Computed values

Calculations on orthorhombic ScSbS3 (Pnma) with r2SCAN+D4 yield a density ρ of 3.79 g cm⁻³ and a decomposition energy ΔEd (compound minus competing phases) of 1 meV/atom.
Calculations on orthorhombic Sn2Te3O8 (Cmcm) with r2SCAN meta-GGA yield a density ρ of 5.62 g cm⁻³, a decomposition energy ΔEd (compound minus competing phases) of 231 meV/atom and a crystal binding energy relative to isolated atoms of 3.90 eV/atom.
With r2SCAN+U, we obtain for Li3W4O4(PO4)5 (Cc) a density ρ of 4.51 g cm⁻³ and a decomposition energy ΔEd (compound minus competing phases) of 34 meV/atom.
With r2SCAN meta-GGA, we obtain for cubic Cs3VSe4 (I-43m) a density ρ of 3.98 g cm⁻³, a decomposition energy ΔEd (compound minus competing phases) of 72 meV/atom and a crystal binding energy relative to isolated atoms of 3.36 eV/atom.
With r2SCAN+rVV10, we obtain for monoclinic Ag(C4H6N2S)(NO3) (P21/c) a density ρ of 2.46 g cm⁻³, a decomposition energy ΔEd (compound minus competing phases) of 412 meV/atom and a crystal binding energy relative to isolated atoms of 4.29 eV/atom.
Calculations on orthorhombic Zr7In3N2 (Cmmm) with DFT (PBEsol) yield a density ρ of 7.56 g cm⁻³, a decomposition energy ΔEd (compound minus competing phases) of 50 meV/atom and a N(EF) of 0.61 per eV per atom.
With r2SCAN meta-GGA, we obtain for Li2HgSiO4 (I-42m) a density ρ of 5.75 g cm⁻³, a decomposition energy ΔEd (compound minus competing phases) of 22 meV/atom and a crystal binding energy relative to isolated atoms of 4.59 eV/atom.
With r2SCAN meta-GGA, we obtain for orthorhombic Er6Ni12Al18N (Amm2) (no spin) a density ρ of 6.54 g cm⁻³ and a N(EF) of 0.35 per eV per atom.
Calculations on monoclinic LaIrO4 (P21/c) with r2SCAN meta-GGA yield a density ρ of 7.91 g cm⁻³, a decomposition energy ΔEd (compound minus competing phases) of 140 meV/atom and a crystal binding energy relative to isolated atoms of 5.69 eV/atom.
With r2SCAN meta-GGA, we obtain for tetragonal Mn3Co4Ga (I4/mmm) a density ρ of 8.54 g cm⁻³, a decomposition energy ΔEd (compound minus competing phases) of 44 meV/atom, a crystal binding energy relative to isolated atoms of 4.08 eV/atom and a N(EF) of 0.62 per eV per atom.
With r2SCAN meta-GGA, we obtain for rhombohedral Ca2Hf7O16 (R-3) a density ρ of 8.67 g cm⁻³, a decomposition energy ΔEd (compound minus competing phases) of 4 meV/atom and a crystal binding energy relative to isolated atoms of 7.53 eV/atom. Experiment gives it a density of 8.346 g/cm³ (powder).
With vdW-DF-cx, we obtain for beta-As2Te3 (R-3m) a density ρ of 6.46 g cm⁻³, a decomposition energy ΔEd (compound minus competing phases) of -11 meV/atom and a N(EF) of 0.01 per eV per atom. Measurements on As2Te3 (monoclinic, C2/m) find a density of 6.25 g/cm³.
With r2SCAN+rVV10, we obtain for rhombohedral CrSiTe3 (R-3) a density ρ of 5.50 g cm⁻³, a decomposition energy ΔEd (compound minus competing phases) of -51 meV/atom and a crystal binding energy relative to isolated atoms of 3.54 eV/atom. Experimentally, CrSiTe3 (R-3) has a density of 5.621 g/cm³ (hexagonal, calculated from X-ray cell).
With r2SCAN meta-GGA, we obtain for rhombohedral ZnGa4P4S (R3m) a density ρ of 4.12 g cm⁻³, a decomposition energy ΔEd (compound minus competing phases) of 15 meV/atom and a crystal binding energy relative to isolated atoms of 3.53 eV/atom.
Calculations on monoclinic ordered Ba1.875Ca0.125Ti3O8 (Cm) with r2SCAN meta-GGA yield a density ρ of 4.77 g cm⁻³, a decomposition energy ΔEd (compound minus competing phases) of 78 meV/atom and a crystal binding energy relative to isolated atoms of 6.45 eV/atom.
Calculations on trigonal InGaTe (P3m1) with r2SCAN+rVV10 yield a density ρ of 6.45 g cm⁻³, a decomposition energy ΔEd (compound minus competing phases) of 109 meV/atom, a crystal binding energy relative to isolated atoms of 2.91 eV/atom and a N(EF) of 0.29 per eV per atom.
With r2SCAN meta-GGA, we obtain for DyGa3 (R-3m) a density ρ of 8.17 g cm⁻³, a decomposition energy ΔEd (compound minus competing phases) of 10 meV/atom and a N(EF) of 0.27 per eV per atom.
With r2SCAN+U, we obtain for trigonal PbMn2F6 (P-31m) a density ρ of 5.12 g cm⁻³ and a decomposition energy ΔEd (compound minus competing phases) of 27 meV/atom.
Calculations on Y2ReAl3 (R-3m) with r2SCAN+rVV10 yield a density ρ of 6.40 g cm⁻³, a decomposition energy ΔEd (compound minus competing phases) of 49 meV/atom, a crystal binding energy relative to isolated atoms of 5.10 eV/atom and a N(EF) of 0.59 per eV per atom.
Calculations on LaPd3Sb2 (C2/m) with r2SCAN meta-GGA yield a density ρ of 9.10 g cm⁻³, a decomposition energy ΔEd (compound minus competing phases) of -18 meV/atom, a crystal binding energy relative to isolated atoms of 4.42 eV/atom and a N(EF) of 0.39 per eV per atom.
Calculations on orthorhombic Rh2Sn (Pnma) with r2SCAN meta-GGA yield a density ρ of 11.42 g cm⁻³, a decomposition energy ΔEd (compound minus competing phases) of -12 meV/atom, a crystal binding energy relative to isolated atoms of 5.09 eV/atom and a N(EF) of 0.55 per eV per atom.
Calculations on Gd3TlO (Pm-3m) with r2SCAN meta-GGA yield a density ρ of 10.17 g cm⁻³, a decomposition energy ΔEd (compound minus competing phases) of 15 meV/atom, a crystal binding energy relative to isolated atoms of 4.86 eV/atom and a N(EF) of 0.41 per eV per atom.
With r2SCAN+rVV10, we obtain for GeSiTe3 (P21/c) a density ρ of 4.82 g cm⁻³, a decomposition energy ΔEd (compound minus competing phases) of 86 meV/atom and a crystal binding energy relative to isolated atoms of 3.27 eV/atom.
With r2SCAN meta-GGA, we obtain for tetragonal Na4USe5 (I4/m) a density ρ of 4.77 g cm⁻³, a decomposition energy ΔEd (compound minus competing phases) of 54 meV/atom and a crystal binding energy relative to isolated atoms of 3.55 eV/atom.